| formula | symmetry | functional | remark | ΔE$_{f}$ [eV atom⁻¹] |
|---|---|---|---|---|
| Sr$_{2}$HfSe$_{4}$ | I4/mmm, #139 | HSE | - | -1.81 |
| CdMnTe$_{2}$ | Pmm2, #25 | r²SCAN | not the ground state | -0.57 |
| TeP2O6F2 | P-3 | SevenNet-l3i5+D3(BJ) (machine-learned potential) | - | -1.98 |
| PbCr$_{2}$O$_{6}$ | P$\bar{3}$1m, #162 | r²SCAN | - | -1.73 |
| MgCu$_{4}$S$_{3}$Te$_{2}$ | R3m, #160 | MACE-MPA-0 (machine-learned potential) | - | -0.22 |
| Ga4Al2N4SbP | Cm | SOGGA | - | -0.36 |
| Lu$_{4}$O$_{4}$H$_{3}$F | Pm, #6 | SevenNet-l3i5 (machine-learned potential) | - | -2.71 |
| GaAl$_{5}$P$_{3}$As$_{3}$ | P3m1, #156 | HSE | doubtful: it includes the strain energy of another functional's geometry | -0.64 |
| Sc3In3Ga2N8 | P2/m | MS-PBEl | doubtful: it includes the strain energy of another functional's geometry | -0.49 |
| Ti$_{2}$NbMo$_{3}$N$_{6}$ | R3, #146 | PET-OMat-S (machine-learned potential) | - | -0.91 |
| Pd$_{3}$Bi | Pmmn, #59 | r²SCAN-L | - | -0.23 |
| TiAuB | P$\bar{3}$m1, #164 | MACE-MPA-0 (machine-learned potential) | - | -0.65 |